DFT results

Formula; Space group; Case; Theory; Remark; E_a(D_f.u., ∥ c, 300 °C) for net transport of whole formula units, non-tracer [eV]; lg(D_∥c/(cm²/s)) for net, non-tracer transport of complete formula units, T = 100 °C; lg(D_∥c/(cm²/s)) for net, non-tracer transport of complete formula units, T = 300 °C; lg(D_∥c/(cm²/s)) for net, non-tracer transport of complete formula units, T = 400 °C
orthorhombic CaSi (calcium silicide); Cmcm; 0.2 at.% Si-rich; PBEsol + transition-state theory with r2SCAN vibrations; "the same calculation in r2SCAN missed its lab check on diffusion in compounds; a lower path may exist"; 1.30; -23.0; -16.0; -14.3